Computed values

wurtzite GaN in P63mc, Si on Ga's site next to interstitial F, in its lowest form at each charge | r2SCAN meta-GGA (remark: not checked against measurements) | lowest eigenvalue of the elastic dipole tensor in charge state 0 (positive for lattice expansion) 1.8 eV | P2 (q = 0), elastic dipole tensor eigenvalue with P1 ≤ P2 ≤ P3 (positive for expansion) 3.3 eV | largest principal value of the elastic dipole tensor in charge state 0 (positive for lattice expansion) 3.7 eV
aluminium nitride, C atom occupying an Al lattice site (C_Al), charge-state-specific ground-state geometry | HSE06 hybrid DFT (remark: not checked against measurements) | lowest eigenvalue of the elastic dipole tensor in charge state -1, with the Fermi level at the VBM (positive for lattice expansion) -16.0 eV | second-largest principal value of the elastic dipole tensor Pij at q = -1 with the Fermi level at the valence band edge (positive sign for expansion) -10.3 eV | elastic dipole tensor, max. principal value (q = -1, EF at VBM, > 0 for expansion) 6.7 eV
4H-SiC in P63mc, S on C's site, in its lowest form at each charge | DD-r2SCAN (remark: not checked against measurements) | lowest eigenvalue of the elastic dipole tensor in charge state +2, with the Fermi level at the VBM (positive for lattice expansion) 8.1 eV | second-largest principal value of the elastic dipole tensor Pij at q = +2 with the Fermi level at the valence band edge (positive sign for expansion) 17.0 eV | elastic dipole tensor, max. principal value (q = +2, EF at VBM, > 0 for expansion) 17.0 eV
gallium monoarsenide, H at an interstitial site (Hᵢ), charge-state-specific ground-state geometry | r2SCAN meta-GGA | lowest eigenvalue of the elastic dipole tensor in charge state -1, with the Fermi level at the VBM (positive for lattice expansion) 0.6 eV | second-largest principal value of the elastic dipole tensor Pij at q = -1 with the Fermi level at the valence band edge (positive sign for expansion) 1.8 eV | elastic dipole tensor, max. principal value (q = -1, EF at VBM, > 0 for expansion) 1.8 eV